1. Nb-Mo-Pt compound Nb2MoPt (P4/mmm, #123): r²SCAN volume 16.7 Å³/atom